Simulation summary

AuPdF4 (C2/c) | DFT (r2SCAN) | volume per atom: 16.0 Å^3/atom
MnH2Cl4 (C2/m) | r2SCAN+U+rVV10 | volume per atom: 19.8 Å^3/atom
Cu3KCs2P2 (R-3m) | r2SCAN+rVV10 | volume per atom: 27.0 Å^3/atom
Hf2AgZn2 (P4/mbm) | DFT (r2SCAN) | volume per atom: 17.7 Å^3/atom
YAu2 (Cmcm) | DFT (r2SCAN) | volume per atom: 21.3 Å^3/atom
OsTlHCl6 (Cm) | r2SCAN+rVV10 | volume per atom: 25.4 Å^3/atom
FeWTa2 (P4/mmm) | DFT (r2SCAN) | volume per atom: 15.7 Å^3/atom
BeLa3SbS7 (P63) | DFT (r2SCAN) | volume per atom: 24.0 Å^3/atom